{"formula": "Heusler MnCo₂Sn", "case": "+3% [110] uniaxial strain", "experimental value": "unstrained MnCo2Sn (L2_1, Fm-3m): ordered moment = 3.6 μB (for Mn)", "xc": "DFT-LDA", "density of electronic states g(E) within roughly 0.2 eV on either side of the Fermi level [states/eV per atom]": 0.365, "avg. Fermi velocity vF [10⁵ m/s]": 4.891, "electron spin polarization in an energy window around EF [%]": 73.53, "highest spin moment of any atom [μB]": 3.094}
{"formula": "BaTa₂Se₆", "sg": "#162", "xc": "HSE12s", "CBM effective mass [m0]": 0.70}
{"formula": "LaTiTaO₆", "sg": "#163", "case": "+1% biaxial strain parallel to (0001)", "xc": "r2SCAN meta-GGA", "V/N [A^3/atom]": 13.6}
{"formula": "Mg₃ZnGa₂Al₃", "sg": "#189", "xc": "r2SCAN+SOC", "formation energy [eV/atom]": -0.12}
{"formula": "ordered Al₀.₂₅In₀.₇₅P", "sg": "#215", "case": "-1% [111] uniaxial strain", "xc": "r2SCAN meta-GGA", "cell length a [angstrom]": 5.783, "density [g/cc]": 4.253, "average nearest-neighbour interatomic distance [angstrom]": 2.444, "shortest In–X distance (X in the first shell) [angstrom]": 2.538, "distance from In to its farthest first-shell neighbor [angstrom]": 2.547, "mean strain normal to the load axis [%]": 0.228}
{"formula": "Cd2Si2AsN3", "sg": "C2", "xc": "HISS", "harmonic average of the effective mass of holes over crystal directions [m0]": 0.651}
{"formula": "ordered InI₀.₅Cl₀.₅", "sg": "#12", "xc": "r2SCAN meta-GGA", "remark": "doubtful: it relaxed to a cell whose proportions differ from the given one's by over 8%", "V/N [A^3/atom]": 39.7}
{"formula": "LuSc₃S₄F₄", "sg": "#107", "xc": "DFT-LDA", "theoretical bandgap [eV]": 0.51}
{"formula": "LiIrTe₂", "sg": "#164", "xc": "DFT-LDA", "remark": "without LO-TO splitting", "highest-frequency Γ mode without LO–TO splitting [cm-1]": 338}
{"formula": "Cu₂CdSnSSe₃", "sg": "#8", "case": "under uniaxial strain of +3% in the [010] direction, other dimensions fixed", "xc": "MACE-MPA-0 (machine-learned potential)", "lowest optical phonon frequency at Γ (imaginary shown as negative) [cm-1]": 53.42}
{"formula": "Ba₃Sr₃S₂Se₄", "sg": "#5", "xc": "PET-OMAD-S (machine-learned potential)", "GH [GPa]": 24.84, "Hill-averaged Young's modulus [GPa]": 62.47, "highest Gamma-point phonon wavenumber of the calculated cell [cm-1]": 195.3, "formation energy referenced to the Immm phases of Ba₃SSe₂ and Sr₃SSe₂ [meV per atom]": 14.98, "Hill-averaged Poisson ratio": 0.257, "polycrystalline longitudinal sound velocity [km/s]": 4.043}
{"formula": "Rh₃Pt₆Zn₂Cd", "sg": "#12", "xc": "vdW-DF2", "density of electronic states g(E) within roughly 0.4 eV on either side of the Fermi level [states/eV per atom]": 0.974, "formation energy referenced to the Cmmm phases of RhPt₂Zn and RhPt₂Cd [meV per atom]": 4.222}
{"formula": "YScAl₂N₄", "sg": "#12", "xc": "r2SCAN+D3(BJ)-ATM", "lowest optical phonon frequency at Γ (imaginary shown as negative) [cm-1]": 191.4, "mean clamped-ion dielectric constant": 7.157, "polarization-averaged long-wavelength refractive index": 2.675}
{"formula": "RePd₂PtO₆", "sg": "#65", "xc": "DFT-LDA", "density of electronic states g(E) within roughly 0.2 eV on either side of the Fermi level [states/eV per atom]": 0.607}
{"formula": "LaZnAs", "sg": "#194", "xc": "HISS", "V/N [A^3/atom]": 22.4}
{"formula": "Fr2HfF6", "sg": "P-3m1", "xc": "r2SCAN meta-GGA", "remark": "doubtful: two programs disagree under PBEsol", "c [angstrom]": 5.068}